1. hexagonal Sc$_3$RuAl$_3$Sn$_2$ in #189: r2SCAN Sc-3d N(E$_F$) per eV per Sc atom 0.53, Ru-4d N(E$_F$) per eV per Ru atom 0.17, Al-3p N(E$_F$) per eV per Al atom 0.11, Sn-5s N(E$_F$) per eV per Sn atom 0.004, Sn-5p N(E$_F$) per eV per Sn atom 0.11
2. CaAu2ZnAl2 in P-3m1: r2SCAN Ca-3d N(E$_F$) per eV per Ca atom 0.33, Au-5d N(E$_F$) per eV per Au atom 0.061, Zn-3d N(E$_F$) per eV per Zn atom 0.008, Al-3p N(E$_F$) per eV per Al atom 0.38
3. Y8MgS4 in I4/m: r²SCAN+rVV10 Y-4d N(E$_F$) per eV per Y atom 0.81, S-3p N(E$_F$) per eV per S atom 0.062
4. tetragonal MgIr$_5$Ga$_4$ in #123: r2SCAN Ir-5d N(E$_F$) per eV per Ir atom 0.19, Ga-4s N(E$_F$) per eV per Ga atom 0.043, Ga-4p N(E$_F$) per eV per Ga atom 0.056
5. tetragonal Cu$_2$MgMnS$_4$ in #121: r2SCAN Cu-3d N(E$_F$) per eV per Cu atom 0.42, Mn-3d N(E$_F$) per eV per Mn atom 0.32, S-3p N(E$_F$) per eV per S atom 0.34
6. orthorhombic Sr$_2$CuHfS$_5$ in #36: r2SCAN Sr-4d N(E$_F$) per eV per Sr atom 0.035, Cu-3d N(E$_F$) per eV per Cu atom 0.81, Hf-5d N(E$_F$) per eV per Hf atom 0.078, S-3p N(E$_F$) per eV per S atom 0.39
7. tetragonal Sr$_2$Pd$_3$AlSn$_4$ in #115: r2SCAN Sr-4d N(E$_F$) per eV per Sr atom 0.35, Pd-4d N(E$_F$) per eV per Pd atom 0.24, Al-3p N(E$_F$) per eV per Al atom 0.17, Sn-5s N(E$_F$) per eV per Sn atom 0.054, Sn-5p N(E$_F$) per eV per Sn atom 0.47
8. La3Pd2Cu9 in Immm: r2SCAN La-5d N(E$_F$) per eV per La atom 0.70, La-4f N(E$_F$) per eV per La atom 0.076, Pd-4d N(E$_F$) per eV per Pd atom 0.16, Cu-3d N(E$_F$) per eV per Cu atom 0.077
9. trigonal TiTeS in #156: r²SCAN+rVV10 Ti-3d N(E$_F$) per eV per Ti atom 0.77, Te-5s N(E$_F$) per eV per Te atom 0.004, Te-5p N(E$_F$) per eV per Te atom 0.057, S-3p N(E$_F$) per eV per S atom 0.11
10. orthorhombic ScCo$_2$B$_6$ in #71: r2SCAN Sc-3d N(E$_F$) per eV per Sc atom 0.34, Co-3d N(E$_F$) per eV per Co atom 0.76, B-2p N(E$_F$) per eV per B atom 0.13
11. orthorhombic Cs$_2$CaInSb$_2$ in #72: r²SCAN+rVV10 Ca-3d N(E$_F$) per eV per Ca atom 0.12, In-5s N(E$_F$) per eV per In atom 0.39, In-5p N(E$_F$) per eV per In atom 0.059, Sb-5s N(E$_F$) per eV per Sb atom 0.013, Sb-5p N(E$_F$) per eV per Sb atom 0.26
12. BaSrCa2Pd in P4/mmm: r2SCAN Ba-5d N(E$_F$) per eV per Ba atom 0.79, Sr-4d N(E$_F$) per eV per Sr atom 0.83, Ca-3d N(E$_F$) per eV per Ca atom 0.36, Pd-4d N(E$_F$) per eV per Pd atom 0.047
13. Hf4Co2In4Sn in P2/m: r2SCAN Hf-5d N(E$_F$) per eV per Hf atom 0.54, Co-3d N(E$_F$) per eV per Co atom 0.37, In-5s N(E$_F$) per eV per In atom 0.033, In-5p N(E$_F$) per eV per In atom 0.16, Sn-5s N(E$_F$) per eV per Sn atom 0.041, Sn-5p N(E$_F$) per eV per Sn atom 0.17
14. rhombohedral Pt$_3$InB in #166: r2SCAN Pt-5d N(E$_F$) per eV per Pt atom 0.18, In-5s N(E$_F$) per eV per In atom 0.12, In-5p N(E$_F$) per eV per In atom 0.24, B-2p N(E$_F$) per eV per B atom 0.15
15. hexagonal La$_3$NiAl$_3$Ge$_2$ in #189: r2SCAN La-5d N(E$_F$) per eV per La atom 0.59, La-4f N(E$_F$) per eV per La atom 0.061, Ni-3d N(E$_F$) per eV per Ni atom 0.60, Al-3p N(E$_F$) per eV per Al atom 0.25, Ge-4s N(E$_F$) per eV per Ge atom 0.019, Ge-4p N(E$_F$) per eV per Ge atom 0.19
16. tetragonal ordered Zr$_{2.5}$Ti$_{0.5}$In$_2$ in #123: r2SCAN Zr-4d N(E$_F$) per eV per Zr atom 1.15, Ti-3d N(E$_F$) per eV per Ti atom 1.07, In-5s N(E$_F$) per eV per In atom 0.023, In-5p N(E$_F$) per eV per In atom 0.27
17. tetragonal La$_2$NiPt$_3$Ge$_4$ in #115: r2SCAN La-5d N(E$_F$) per eV per La atom 0.74, La-4f N(E$_F$) per eV per La atom 0.099, Ni-3d N(E$_F$) per eV per Ni atom 0.95, Pt-5d N(E$_F$) per eV per Pt atom 0.32, Ge-4s N(E$_F$) per eV per Ge atom 0.064, Ge-4p N(E$_F$) per eV per Ge atom 0.40
18. tetragonal Eu$_2$CoAl$_4$Ge$_2$ in #139: r2SCAN Eu-5d N(E$_F$) per eV per Eu atom 0.55, Eu-4f N(E$_F$) per eV per Eu atom 0.77, Co-3d N(E$_F$) per eV per Co atom 0.30, Al-3p N(E$_F$) per eV per Al atom 0.25, Ge-4s N(E$_F$) per eV per Ge atom 0.011, Ge-4p N(E$_F$) per eV per Ge atom 0.28
19. orthorhombic Sr$_4$Pd$_3$Ge in #25: r2SCAN Sr-4d N(E$_F$) per eV per Sr atom 0.34, Pd-4d N(E$_F$) per eV per Pd atom 0.16, Ge-4s N(E$_F$) per eV per Ge atom 0.012, Ge-4p N(E$_F$) per eV per Ge atom 1.11
20. orthorhombic La$_{11}$Fe$_4$Ga$_9$ in #65: r2SCAN La-5d N(E$_F$) per eV per La atom 0.64, La-4f N(E$_F$) per eV per La atom 0.11, Fe-3d N(E$_F$) per eV per Fe atom 1.09, Ga-4s N(E$_F$) per eV per Ga atom 0.024, Ga-4p N(E$_F$) per eV per Ga atom 0.45
21. tetragonal TiNbPd$_6$ in #123: r2SCAN Ti-3d N(E$_F$) per eV per Ti atom 2.18, Nb-4d N(E$_F$) per eV per Nb atom 2.16, Pd-4d N(E$_F$) per eV per Pd atom 0.22
22. hexagonal Hf$_4$C$_2$SbAs in #187: r2SCAN Hf-5d N(E$_F$) per eV per Hf atom 0.63, C-2p N(E$_F$) per eV per C atom 0.16, Sb-5s N(E$_F$) per eV per Sb atom 0.050, Sb-5p N(E$_F$) per eV per Sb atom 1.00, As-4s N(E$_F$) per eV per As atom 0.014, As-4p N(E$_F$) per eV per As atom 0.35
23. tetragonal ordered Ta$_{0.5}$Nb$_{0.5}$Al in #123: r2SCAN Ta-5d N(E$_F$) per eV per Ta atom 0.64, Nb-4d N(E$_F$) per eV per Nb atom 0.61, Al-3p N(E$_F$) per eV per Al atom 0.11
24. MoRh6Zn5 in Cmmm: r2SCAN Mo-4d N(E$_F$) per eV per Mo atom 0.49, Rh-4d N(E$_F$) per eV per Rh atom 0.47, Zn-3d N(E$_F$) per eV per Zn atom 0.014